MgZnO2 (space group P3m1), -2.25% uniaxial strain along [11-20] by PBE+D3 -> m<sub>e</sub>* 0.26 m0
BaPbSn<sub>2</sub>O<sub>6</sub> (space group P4/mmm), under +1.2% shear between [100] and [001] by PBEsol -> m<sub>e</sub>* 0.22 m0
LaAlTa<sub>2</sub>O<sub>8</sub> (space group P2) by r2SCAN (remark: doubtful) -> m<sub>e</sub>* 3.12 m0
Ga<sub>2</sub>B<sub>2</sub>N<sub>3</sub>As (space group Pmm2), at p = 4 GPa by GLLB-SC -> m<sub>e</sub>* 0.57 m0